We ran RPBE at r2SCAN's lattice on the B interstitial (Bᵢ) in c-Si (charge -1, C1 but nearly Cs symmetry, local vibrational mode: the highest of 3) and found that its harmonic wavenumber (64-site cell, one k-point) is 813 cm-1.

We ran rev-vdW-DF2 on the band of the antisymmetric Si-C stretch of CH3 bonded to Si (mixed with the skeletal bend at Si bonded to two C, Cl and O; rock of CH3 bonded to Si; one mode per cell) at the reacting site after the step O-H* + SiMe3Cl → O-SiMe2Cl* + CH4 on Q³ α-cristobalite SiO₂(101) surface (4.9 SiOH nm⁻²) (computational cell 1.6 nm² in area) (remark: such values missed their lab check in r2SCAN+rVV10; the product may have lower forms) and found that its harmonic wavenumber is 800 cm-1.